We ran r2SCAN on Mn1 Rh2 Si2 (#62) and found that its E_form is -0.51 eV per atom. When O6 Pb1 Sr1 Ta1 Tl1 (#146) is calculated with r2SCAN, the E_form is -2.23 eV per atom. We ran r2SCAN on Tl2PtF6 (P-3m1) and found that its E_form is -1.86 eV per atom. When F1 H1 O5 Si3 (#40) is calculated with r2SCAN, the E_form is -2.66 eV per atom.